Computed values

We ran rev-vdW-DF2 on NiI₂ adsorbate on NiAl(100), Al-terminated and found that its nearest surface Al distance from adsorbate Ni is 2.39 Å, its nearest-neighbour distance from adsorbate Ni to surface Ni is 2.67 Å, its nearest surface Al distance from adsorbate I is 2.71 Å and its Ni–I bond length in the adsorbate is 2.60 Å.
When Ni(iPr-amd)2 adsorbed on Al-terminated Ni2Al3(10-11) (iPr-amd: N,N'-diisopropylacetamidinate) is calculated with rev-vdW-DF2 (remark: some starts fell apart, so it may be short-lived), the nearest surface Al distance from adsorbate Ni is 2.42 Å, the nearest surface Al distance from adsorbate N is 2.08 Å, the length of the longest C-C bond within the adsorbed species is 1.54 Å, the maximum Ni–N bond distance in the adsorbate is 2.14 Å and the maximum C–N bond distance in the adsorbate is 1.52 Å.